Simulation summary

With r2SCAN meta-GGA, we obtain for tetragonal Nb5Ge3 (remark: the crystal is unstable) a −ΔE_rxn for H2 uptake of 1.07 eV per molecule. With r2SCAN meta-GGA, we obtain for Zr7Ir3 intermetallic (P63mc) (remark: the crystal is unstable) a −ΔE_rxn for H2 uptake of 2.52 eV per molecule. With r2SCAN meta-GGA, we obtain for Y2GaSn intermetallic (P21/m) (remark: the crystal is unstable) a −ΔE_rxn for H2 uptake of 1.78 eV per molecule.